Simulation summary

We ran DFT (r2SCAN) on a Sr–Ba defect pair (Sr<sub>Hf</sub>–Ba<sub>Hf</sub>) in m-hafnium(IV) oxide (remark: the host may rearrange around Ba_Hf–Sr_Hf(0)) and found that its metastable (0/-1) thermodynamic transition level above the valence band edge is 1.03 eV.